Simulation summary

Within B2GP-PLYP-D3(BJ)//ωB97X-D3(BJ), the gas-phase dissociative ionization e⁻ + SbCl2(NEt2) → SbCl2 + NEt2⁺ (rearranged) + 2 e⁻ (remark: not checked against measurements) is found to have a thermochemical reaction threshold ΔE(0 K) of 7.51 eV.
an As dangling bond (backed by two Ga) with added SH near the interface of Al2O3 on As-terminated GaAs(001) (0.7 Å into the GaAs from interface 1, the upper As-terminated (001) face of GaAs against Al2O3) was studied in HISS (remark: one site in one model; the site was built around H, so may be tight; a lower structure may be missing; the passivant doesn't stay bonded at the defect; the defect moves or rebonds away from this site; not checked against measurements), where its passivation reaction energy (negative if exothermic) exchanging atoms with orthorhombic S8 and H2 molecules (Fermi level at mid-gap of GaAs) equals -0.94 eV and its ΔEr of passivation by H2S releasing 1/2 H2 (ΔEr < 0 exothermic), EF = midgap of GaAs equals -0.44 eV.
gaseous SeH(hmds) (name: (bis(trimethylsilyl)amido)hydridoselenium) was studied in ωB97M-V//ωB97X-D3(BJ), where its N 2p weight in the excess-electron MO of the relaxed anion equals 52 %, its Se 4p weight in the excess-electron MO of the relaxed anion equals 32 %, its C 2p weight in the excess-electron MO of the relaxed anion equals 6 % and its rms radius of the added electron's orbital at the anion equilibrium geometry equals 2.1 Å.
Sc on Al's site next to a vacancy of N in wurtzite AlN (space group P63mc) (charge +1, atom: Sc with 4 N at 2.02 to 2.88 Å, part of the defect) was studied in PBEsol ΔSCF on r2SCAN geometries (remark: such values missed their lab check, which had only other elements), where its Sc 2p core-level shift with respect to Sc_Al in the 0 charge state equals 0.73 eV.
O interstitial in amorphous In-Ga-Zn-O (In:Ga:Zn = 4:2:3) (at a site where it rests at charge 0 as a peroxide ion, with O bonded to In at 2.14 Å, In at 2.25 Å, In at 2.34 Å, and O bonded to In at 2.15 Å) was studied in HSE06 (relaxed in HSE06) (remark: a learned potential made the glass; not checked against measurements, and a related check on crystals missed; the RPA puts such levels lower in energy; one site in one model; includes a lasting rearrangement of the glass), where its (0/2−) defect level below the bottom of the conduction band equals 0.67 eV.
a single interstitial Rh atom in a-CaMgSi2O6 (charge +1, mean over cells) was studied in r2SCAN+rVV10 on r2SCAN geometries (remark: not checked against measurements; a learned potential made the glass; a lower path may be missing), where its activation barrier for moving 10 Å from the ground-state site equals 2.03 eV.
An ordered monolayer of the amine C12H27N (R-NH2 → RNH2*, R = dodecyl) on clean ZrN(100) surface (3.18 molecules per nm², 1 per cell) was studied in rev-vdW-DF2 (remark: this kind of calculation missed its lab check; such changes were mostly too negative; its size may be too small, as electrons can leak through the layer), where its ΔΦ equals -1.12 eV.
A surface Hf atom (bonded to 6 O, and to F of the adsorbate; 0.9 Å below the adsorbate-free surface's top heavy atom; one of 3 alike) beside reacted SF4 (split into F3S (on Hf and O) and F (on Hf)) on pristine (-111) facet of m-HfO2 (coverage 0.76 per nm²) was studied in HSE06 ΔSCF on r2SCAN+rVV10 geometries (remark: its lab check passed, but had no case like this; other products may be lower; less sure for a transition metal in a compound), where its Hf 4f7/2 relative binding energy (substrate line set to zero) equals 0.14 eV.
Within RPBE//r2SCAN+rVV10, the removal of one surface atom as NH3(g) on β-Si3N4(10-10) (4.5 NH2/nm², 4.5 NH/nm²) after uptake of 4.5 HCl/nm² (1.32 nm² cell) (remark: not checked against measurements; an upper bound) is found to have an E_removal (easiest site found, any ligands from the surface) of 1.16 eV.
A C atom (bonded to H and 2 C, and to Rh of the surface; one of 6 alike) of intact adsorbed CoCp2 on bare Rh(111) surface (coverage 1.01 per nm²) was studied in RPBE ΔSCF on r2SCAN+rVV10 geometries (remark: its lab check passed, but had no case like this; partly dissociated, with a bond stretched by over 18%; includes a rearrangement of the slab), where its C 1s core-level binding energy relative to EF (calibrated against one experimental peak) equals 284.23 eV.
Within r2SCAN ΔSCF, an O atom (neighbours In at 2.04 Å (which has 4 O), In at 2.07 Å (5 O), In at 2.13 Å (5 O); 2.83 Å from the defect) at an O vacancy (charge +2; the missing O was bonded to 3 In; nearest metals In at 2.3 Å, In at 2.4 Å, In at 3.3 Å, In at 3.4 Å and In at 4.0 Å) in In2O3 with an amorphous structure (remark: not checked against measurements; a learned potential made the glass; includes a lasting rearrangement of the glass; without the cell's charged background, about 0.2 eV higher per unit of positive charge) is found to have a XPS chemical shift ΔEb of the O 1s level relative to its mean in the defect-free film of 0.57 eV.
Within r2SCAN+rVV10, wurtzite GaN containing 33.3 at.% lutetium relative to total cations ((0001) film at +2% biaxial strain, one quasi-random Ga32Lu16N48 cell, lowest unconstrained path found for polarization reversal in 48 formula units) (remark: not checked against measurements) is found to have a polarization switching barrier of 67.0 meV per formula unit.
Within GGA-PBEsol, the band of the antisymmetric Si-Cl stretch of Cl bonded to Si (mixed with the bend of GeH bonded to three Ge; 2 modes per cell) at the reacting site after the step SiH2Cl2(g) → SiHCl2* + H* (at the two atoms of one dimer (bare Ge and bare Ge)) on bare Ge(001)-2×1 (2.6 nm² cell) (remark: not checked against measurements; the product may have lower forms; rough, from few k-points) is found to have an in-plane IR intensity per cell (x + y) of 810 km/mol.
Within r²SCAN, interstitial B paired with Mn substituting for Cu in copper (Cu) (space group No. 225) (108-site supercell, 2.06 Å apart, sharing 4 host neighbours, B beside 5 Cu) (remark: not checked against measurements; the lone B has another site of nearly the same energy) is found to have a binding energy Eb (positive values indicate an attractive interaction) of -0.009 eV.
Within ωB97M-V without VV10//ωB97X-D3(BJ), gaseous Cu(nacnac)(C2H4) (name: (N,N'-dimethyl-2,4-pentanediiminato)(ethylene)copper) is found to have a dipole moment of 0.62 D.
Substitutional W on the Si site at the C core of the basal 90° Shockley partial dislocation in silicon carbide (SiC) (space group No. 186) (4H polytype, Burgers vector 1/3⟨1-100⟩, line along ⟨11-20⟩, glide plane (0001), core structure: glide set, with the double-period reconstruction, one defect per 12.3 Å of line) was studied in HSE06 on r2SCAN geometries (remark: the same calculation in r2SCAN missed its lab check in Si), where its binding energy to the dislocation (positive = attractive) for a mid-gap Fermi level, charge state 0 at the core and +1 in the bulk equals 1.98 eV, its dislocation binding energy of the defect with charge +2, positive if attractive equals 0.80 eV, its dislocation binding energy of the defect with charge +1, positive if attractive equals 1.10 eV and its dislocation binding energy of the defect with charge 0, positive if attractive equals 2.10 eV.
Within r²SCAN, Cd-doped cubic BN (F-43m) with 6.25% of the B sites substituted (5.3×10²¹ cm⁻³) (periodic array of neutral dopants, at the undoped r2SCAN lattice, site symmetry -43m) (remark: not checked against measurements) is found to have an average bond length around Cd of 1.927 Å, a displacement Δr of Cd relative to the host lattice site of 0.00 Å, a magnetic moment per impurity atom of 1 Bohr magnetons and an average distance from the original host atom to its nearest neighbors before substitution of 1.563 Å.
the gas-phase reaction RhF6 + H2O2 → Rh(OOH)F5 + HF was studied in transition-state theory with Eckart tunneling on r2SCAN-D4//ωB97X-D3(BJ) (remark: the same calculation in ωB97M-V missed its lab check on rates; in ωB97M-V at 300 °C it's limited by collisions, so only an upper bound; part of the path wasn't followed, so the barrier may be higher; needs a change of spin, so may be far slower; overstated, as the saddle lies below the reactants), where its log10 of the high-pressure-limit rate constant (cm³ molecule⁻¹ s⁻¹) at 100 °C on the quartet surface equals -9.4, its log10 of the high-pressure-limit rate constant (cm³ molecule⁻¹ s⁻¹) at 200 °C on the quartet surface equals -9.6, its log10 of the high-pressure-limit rate constant (cm³ molecule⁻¹ s⁻¹) at 300 °C on the quartet surface equals -9.9 and its log10 of the high-pressure-limit rate constant (cm³ molecule⁻¹ s⁻¹) at 400 °C on the quartet surface equals -10.1.
Within PBEsol ΔSCF on HSE06 geometries, a Si atom (bonded to 3 O at 1.66 to 1.70 Å and 1 Si at 2.39 Å; 1.5 Å from the defect's centre; 1.9 Å into the amorphous SiO2 from the interface) at an O vacancy (charge 0; 3.1 Å into the amorphous SiO2 from the interface) in a stack of 4H-SiC(11-20)/SiO2 interface structure (remark: atoms' shifts narrowly missed their lab check; one small model of the interface; the frozen core made Si's shifts 12% too large in test molecules; includes this model's interface dipole) is found to have a Si 2p BE shift (reference: mean peak position inside defect-free 4H-SiC) of 1.33 eV, a Si 2p binding energy shift due to initial-state effects, relative to the line averaged over the 4H-SiC interior before the defect is introduced of 0.60 eV and a screening term in ΔEB(Si 2p), with the mean line inside the defect-free 4H-SiC taken as zero of 0.73 eV.
Within dielectric-dependent range-separated hybrid r2SCAN, CH-for-Se substitution in a free-standing octahedral (1T) ZrSe2 monolayer (remark: a shallow level, mostly set by the cell's size; depends on the cell's size; one charge is never the lowest in HSE06 (negative U); such values missed their lab check) is found to have an acceptor ionization energy (0/−) of 0.49 eV, a (0/−) defect level below the bottom of the conduction band of 1.33 eV and a vacuum-referenced (0/-1) charge transition level of -6.00 eV.
the reaction CH2CCHCCH* → CH2CCHCC* + H* on Al/Cu-terminated η2-CuAl(001) (axes b < c < a) was studied in rev-vdW-DF2, where its r(C···H) of the scissile bond in the transition structure equals 1.57 Å, its magnitude of the imaginary frequency at the transition state in the rigid-slab approximation equals 783 1/cm, its net atomic Bader charges summed over the adsorbate in the transition state equals -2.59 e and its ΔE_ZPE‡ for the forward reaction equals -0.17 eV.
An O atom (neighbours Zn at 1.89 Å (which has 3 O), Zn at 1.91 Å (3 O), Zn at 1.95 Å (4 O), Zn at 2.13 Å (4 O); 2.73 Å from the defect) at an O vacancy (charge +2; the missing O was bonded to 1 Ga and 2 Zn; nearest metals Ga at 2.3 Å, Zn at 2.4 Å, Zn at 2.9 Å, Ga at 2.9 Å and Ga at 3.1 Å) in amorphous Ga-Zn oxide (Ga:Zn = 1:1) was studied in r²SCAN (remark: such values missed their lab check; a learned potential made the glass; the sign means little, as η is near 1), where its ¹⁷O quadrupole coupling constant (C_Q) equals 2.39 MHz and its electric field gradient asymmetry parameter equals 0.94.
Within r2SCAN on a learned potential's geometries, a single S atom inserted into amorphous MoN (mean over cells) (remark: a learned potential made the glass; too high, as those sites weren't relaxed in DFT) is found to have a median site-energy offset above the most stable site, excluding it of 4.02 eV.
Si diffusion along the Σ11 symmetric tilt grain boundary of fcc Al with boundary plane (332) and tilt axis [1-10] was studied in RPBE (remark: the same calculation in r2SCAN missed its lab check), where its relative stability of substitutional Si (energy above the lowest-energy Si state there) equals 0.00 eV, its ΔE(Si_Al–V_Al) vs. the lowest-energy Si configuration there equals 0.35 eV and its relative energy of the Si interstitial or interstitialcy, referenced to the most stable Si state there equals 0.11 eV.